DFT results

Compound	Symmetry	Case	Method	Lower local-mode energy ħω_⊥ of carbon transverse to the path (frozen host) [meV]	Energy ħω of the higher of the two C modes transverse to the diffusion path (frozen lattice) [meV]
tantalum disilicide	P6222, No. 180	C_{i} diffusion, at the highest saddle for diffusion along [001], C next to 1 Si and 1 Ta	r²SCAN	41	132